DFT results

Mg3SnGe5P6 (No. 8) by r2SCAN -> average nearest-neighbor distance at the 6-coordinate Mg site 2.731 Å
Mg2VO3 (No. 12) by PBEsol -> average nearest-neighbor distance at the 6-coordinate Mg site 2.087 Å
PbMg2Se3 (P21/m) by PBEsol -> average nearest-neighbor distance at the 6-coordinate Mg site 2.772 Å
SrMg2F6 (No. 12) by r2SCAN -> average nearest-neighbor distance at the 6-coordinate Mg site 1.985 Å